Calculated properties

When triclinic cadmium indium tin sulfide CdIn32Sn8S31 (P1, #1) is calculated with HSEsol, the calculated direct gap Eg^dir is 1.09 eV, the calculated band-gap energy (incl. SOC) is 1.02 eV, the mass per unit volume is 5.03 g/cm3 and the formation energy ΔEcp relative to the most competing phases is 28 meV per atom.